[HSE06 fit to orders] CoPr3O6 [Cmc2_1, orthorhombic], transition: Curie: mean-field Curie temperature from HSE06 energy mapping = 18 K, paramagnetic Curie temperature θp by energy-mapping analysis with HSE06 = 18 K, spin-wave bandwidth (HSE06, total-energy mapping) = 4 meV, spin-wave stiffness D from HSE06 energy mapping = 9 meV Å²